When BIT (space group C2/m) is calculated with r2SCAN + spin-orbit coupling, the SOC-induced valence-band spin splitting is 0.00 meV, the linear-in-k valence-band spin-splitting parameter is 0.00 eV Å, the spin-orbit-induced spin splitting in the conduction band is 0.00 meV and the conduction-band spin-splitting coefficient α is 0.00 eV Å.
We ran r²SCAN on the Ca-Cu-Sn compound Ca$_{4}$Cu$_{5}$Sn$_{3}$ (space group Cm) and found that its V/N is 21.3 Å³ per atom.
When the Zr-Ta-W compound Zr$_{2}$Ta$_{3}$W (space group R-3m) is calculated with r²SCAN, the B$_{0}$ is 170 GPa.
We ran r2SCAN+U shifted to the HSE06 gap on NiB4O7 (space group P6522) and found that its n$_{∞}$ is 1.74, its electronic contribution to the dielectric constant is 3.02, its RI at 589 nm is 1.75, its Δn(λ → ∞) is 0.020, its Δn at 589 nm is 0.022 and its Abbe's number is 78.
We ran r²SCAN on Zn3Ga4Al2 (space group P3m1) and found that its Drude plasma frequency is 9.45 eV, its root-mean-square Fermi velocity is 12.9 ×10⁵ m/s and its interconnect figure of merit ρλ is 7.65 ×10⁻¹⁶ Ω m².
We ran r²SCAN on CaAg5In (space group I-4m2) and found that its CIE 1976 lightness is 89, its a* is 0.00, its CIELAB yellow-blue coordinate b* is 11 and its CIELAB chroma is 11.
When Fr2Mg3F8 (space group C2/m) is calculated with r²SCAN, the energy above the convex hull is 48 meV per atom, the calculated density is 4.88 g cm⁻³ and the formation energy with SOC is -3.501 eV/atom.
We ran r²SCAN on the Ag-Au-Al compound Ag$_{7}$Au$_{2}$Al$_{2}$ (space group C2/m) and found that its silver 4d density of states at the Fermi energy per eV per silver atom is 0.040, its gold 5d density of states at the Fermi energy per eV per gold atom is 0.088 and its aluminum 3p density of states at the Fermi energy per eV per aluminum atom is 0.43.
When the Ba-Zn compound BaZn$_{5}$ (space group P6/mmm) is calculated with r²SCAN, the Drude plasma frequency is 5.39 eV, the root-mean-square Fermi velocity is 7.31 ×10⁵ m/s, the interconnect figure of merit ρλ is 13.2 ×10⁻¹⁶ Ω m², the lowest free-carrier plasma energy is 4.98 eV, the ω$_{p}$,max is 6.13 eV and the resistivity–mean free path product along the best axis is 10.7 ×10⁻¹⁶ Ω m².
We ran r²SCAN on the Cu-Zr-In compound Cu$_{2}$ZrIn (space group P6$_{3}$/mmc) and found that its elastic constant C$_{11}$ is 211 GPa, its elastic constant C$_{12}$ is 99.9 GPa, its elastic constant C$_{13}$ is 79.4 GPa, its elastic constant C$_{33}$ is 209 GPa and its elastic constant C$_{44}$ is 60.9 GPa.
We ran r²SCAN on the Rh-Pt-Al compound RhPt$_{8}$Al$_{2}$ (space group C2/m) and found that its interband contribution to ε$_{2}$ at 3 eV is 12 and its interband contribution to ε$_{2}$ at 5 eV is 5.7.
When Ag$_{2}$Ge$_{3}$Te$_{4}$ (space group C2/m) is calculated with r2SCAN+rVV10, the V/N is 26.4 Å³ per atom.
When NaAmTiO$_{4}$ (sodium americium titanium oxide) (space group P2$_{1}$/m) is calculated with r²SCAN, the n(O 2p) per atom summed over filled states is 4.9 and the O 2p-band center vs. E$_{F}$ (occupied states) is -4.18 eV.
When Sc$_{3}$RuGa$_{3}$Ge$_{2}$ (scandium ruthenium gallium germanide) (space group P-62m) is calculated with r²SCAN, the n(Sc 3d) per atom summed over filled states is 1.8, the Sc 3d-band center vs. E$_{F}$ (occupied states) is -2.17 eV, the n(Ru 4d) per atom summed over filled states is 7.5, the Ru 4d-band center vs. E$_{F}$ (occupied states) is -2.06 eV, the n(Ga 4s) per atom summed over filled states is 1.0 and the Ga 4s-band center vs. E$_{F}$ (occupied states) is -7.05 eV.
When In$_{4}$BiTe$_{2}$ (indium bismuth telluride) (space group I4$_{1}$/amd) is calculated with r2SCAN+rVV10, the optical reflectivity R at 450 nm is 53 %, the optical reflectivity R at 550 nm is 57 %, the optical reflectivity R at 633 nm is 56 % and the optical reflectivity R at 650 nm is 55 %.
We ran r²SCAN on protactinium(V) chloride (space group C2/c) and found that its band gap E$_{g}$ neglecting spin-orbit coupling (r2SCAN) is 2.65 eV.
We ran r²SCAN on the Ca-La-Au compound CaLaAu$_{2}$ (space group P2$_{1}$/m) and found that its DOS at the Fermi level is 0.71 per eV per atom.
When C16H16N2O4S (space group P21) is calculated with HSE, the computed band gap E$_{g}$ is 2.72 eV.
When the Ba-Ca-Sn compound Ba$_{2}$CaSn$_{6}$ (space group P-3m1) is calculated with r²SCAN, the optical absorption per unit volume of a small spherical particle in water between 400 and 700 nm is 13 μm²/μm³ and the optical absorption per unit volume of a small spherical particle in water between 700 and 1350 nm is 4.8 μm²/μm³.
When the Sc-Hf-Bi compound ScHfBi (space group I4/mmm) is calculated with r²SCAN, the ρλ along the worst axis is 21.4 ×10⁻¹⁶ Ω m².
When the Y-Sc-Mg compound Y$_{2}$ScMg (space group Imm2) is calculated with r²SCAN, the enthalpy of formation is 0.00 eV/atom.
We ran r²SCAN on PtGeS (space group Pca2$_{1}$) and found that its ∂E$_{g}$/∂p is 27.0 meV/GPa, its computed volume deformation potential of the band gap a$_{V}$ is -3.98 eV, its computed derivative of the smallest direct gap with respect to ln V is -4.56 eV and its bulk modulus −V(∂P/∂V) is 147 GPa.
We ran r²SCAN on Mg3Pd2Hg3 (space group P-62m) and found that its mean Bader charge on magnesium atoms is 1.59 e, its mean Bader charge on palladium atoms is -1.43 e and its mean Bader charge on mercury atoms is -0.63 e.
We ran HSE on C$_{6}$H$_{4}$Cl$_{2}$CuN$_{2}$S (space group P2$_{1}$/m) and found that its computed min. direct gap is 2.71 eV.